Simulation summary

At the r2SCAN level, DyRuGa3 (No. 221) shows a volume of 17 Å³ per atom.